- Hf–O bond cleavage in the hafnium silicate cluster model Hf(OH)$_3$–OSi(OH)$_3$ by HF with H$_3$O⁺ in aqueous solution, via initial addition of the incoming ligand to the metal, 1 M etchant as a preformed complex, 3 added explicit waters: ωB97M-V/SMD//B3LYP-D4 (remark: this method missed its lab check; includes the metal's uptake of water; the metal may hold too few waters; forms with a further bridge, which can be much lower, were left out) electronic complexation energy (reactant complex minus separated reactants) -181.1 kJ/mol, electronic energy of the first transition state (Hf-F bond formation) relative to the separated reactants -166.4 kJ/mol, electronic energy of the 1st intermediate (target bond intact, non-water ligand added to the metal) minus the sum of the electronic energies of the isolated reactants -225.3 kJ/mol, TS2 electronic energy (H transfer, vs. free reactants) -178.9 kJ/mol, IM2 electronic energy vs. isolated reactants (non-water ligand added to metal, target bond unbroken) -186.8 kJ/mol, electronic energy of the hafnium–oxygen bond cleavage transition state (TS3) referenced to the infinitely separated reactants -177.2 kJ/mol
- the gas-phase dissociative electron attachment e⁻ + HfCp2H → HfCpH⁻ + Cp: r2SCAN-D4//ωB97X-D3(BJ) (remark: not checked against measurements) thermochemical threshold E$_{th}$(0 K) 4.39 eV
- slab model of the cubic HfO$_2$ (111) surface (Fm-3m, free-standing, 5 cation layers), at +1.5% biaxial strain, bare, held to its symmetry: r2SCAN+rVV10 (remark: not checked against measurements; keeps its phase only while its symmetry is held) interlayer spacing between cation layers 1 and 2 (numbered from the surface, averaged over both faces) 2.814 Å, interlayer spacing between cation layers 2 and 3 (numbered from the surface, averaged over both faces) 2.868 Å
- Si(001)/SiO$_2$ interface, Si dangling bond (backed by three Si, a model of the Pb1 centre) with added O near the interface, 0.7 Å deep in Si, measured from interface 2: r²SCAN (remark: one site in one model; a lower structure may be missing; the passivant also bonds to other atoms; the defect moves or rebonds away from this site; a nearby site is lower; the same calculation in HSE06 missed its lab check) (0/-1) charge transition level above the Si VBM 0.02 eV
- polar Pca2₁ ZrO$_2$ containing Ca on 3.12% of cation sites together with compensating O-site vacancies on 1.56% of O sites, ε = -2% (biaxial), (111) film, Zr$_{31}$CaO$_{63}$ SQS supercell, uniform P reversal, oxygen moving across the cation planes via a Pbcm structure: HSE06 on r2SCAN+rVV10 geometries (remark: not checked against measurements) polarisation switching barrier 150.5 meV per formula unit
- benzene adsorbed on bare Co(0001), coverage 1.19 × 10¹⁴ cm⁻², molecular state: r2SCAN+rVV10 surface preparation energy (distortion to the adsorption geometry) 0.19 eV, deformation energy of the adsorbate 1.01 eV, interaction energy of the deformed adsorbate and surface -2.99 eV, change in nonlocal dispersion energy on adsorption -0.68 eV
- one Zn atom on free-standing monolayer 1H-MoS2 with O in place of one S of the upper face, at the transition state for passing through: r2SCAN+rVV10 vertical displacement from the sheet midplane, upward positive 0.65 Å, net atomic charge of Zn from Bader analysis 0.78 e, Hirshfeld spin moment of Zn 0.00 μB, N↑ − N↓ 0 μB, shortest Zn–O interatomic distance 1.84 Å, shortest Zn–S interatomic distance 2.25 Å
- TMGa precursor adsorbed on a bare (110)-oriented GaAs substrate, coverage 0.74 × 10¹⁴ cm⁻², molecular state: RPBE-D3//r2SCAN+rVV10 (remark: the same calculation in r2SCAN+rVV10 missed its lab check; at best metastable, as a reacted form is lower in r2SCAN+rVV10) adsorption energy, negative when adsorption is favourable -0.73 eV
- AlN(10$\bar{1}$0) passivated with NH$_2$ on Al and H on N, one on each top-layer atom, reaction N-H* + ZnEt2 → N-ZnEt* + C2H6 (first ligand exchange), 0.93 nm² surface cell: RPBE//r2SCAN+rVV10 (remark: r2SCAN+rVV10 missed its lab check on barriers) surface reaction barrier from the adsorbed reactant, E$_{act}$ 1.05 eV, apparent barrier referenced to separated reactants 1.60 eV, activation energy of the reverse reaction starting from the adsorbed products 1.92 eV, E$_a$,overall incl. desorption (largest energy increase from any state to a later one) 1.60 eV
- gas-phase dissociative ionization e⁻ + Hf(MeCp)2(OMe) → Hf(MeCp)(OMe) + MeCp⁺ + 2 e⁻: PBE0-D3(BJ)//ωB97X-D3(BJ) (remark: not checked against measurements; a ground state's spin is unsure) thermochemical threshold E$_{th}$(0 K) 12.25 eV
- nitrogen incorporated in place of oxygen in an amorphous oxide of In, Ga and Zn in the atomic ratio 3:2:1, charge +1, as N bonded to an O, with O bonded to In at 2.11 Å, In at 2.26 Å, In at 2.35 Å, and N bonded to In at 2.11 Å, In at 2.11 Å, In at 2.20 Å: r²SCAN (remark: a learned potential made the glass) r(O–N) 1.546 Å, harmonic frequency of the defect's highest localized mode with the host clamped 764 cm⁻¹, q$_{Bader}$ of that O -0.93 e, q$_{Bader}$ of that N -0.85 e
- O vacancy near the interface of Hf$_{0.5}$Zr$_{0.5}$O$_2$/SiO$_2$ on the Si(001) substrate, 0.1 Å into the amorphous SiO2 from interface 3, the second interface of SiO2 with Hf0.5Zr0.5O2, at a site bonded to 2 Hf + 1 Zr: HSE (remark: one site in one model; this method missed its lab check) isotropic 177Hf hyperfine splitting constant of the atom bearing the most spin density, in the +1 charge state 470.0 MHz
- gas-phase reaction HfCpCl3 + Si(NH2)(OSiH3)3 → Hf(NH2)CpCl2 + SiCl(OSiH3)3, second reactant: a molecular model of an amino group on oxide; surface modeled: silicon oxynitride: PW6B95-D3(BJ)//ωB97X-D3(BJ) (remark: not checked against measurements; the saddle lies below the separated products; another of the model's groups binds in the highest saddle, which may lie too low) ΔH‡ (298 K, singlet path, vs. separated reactants) 6.6 kJ/mol
- the reaction CHCHCHCHCHCC* + O* → CCHCHCHCHCC* + OH* on Mo(110): optB88-vdW//rev-vdW-DF2 (remark: not checked against measurements) reaction energy at infinite separation of the adsorbed species 0.77 eV
- EtSH adsorbed on bare amorphous InGaZnO4, coverage 0.86 per nm², reacted: split into C2H5S (on Zn) and H (on O), 1 S-H bond opened: rev-vdW-DF2//r2SCAN+rVV10 (remark: not checked against measurements; one small patch, and a learned potential made the glass; other products may be lower) energy of reactive adsorption from the gas phase, negative for exothermic adsorption -1.99 eV
- rhodium silicide (Pnma), O at an interstitial site, another low-energy site, O with 1 Si and 3 Rh neighbors, 1.20 Å from the nearest ideal Si lattice position: r2SCAN+rVV10 on rescaled r2SCAN geometries (remark: not checked against measurements) ΔE without ZPE vs. the lowest-energy r2SCAN site (O next to 3 Si and 1 Rh) 0.16 eV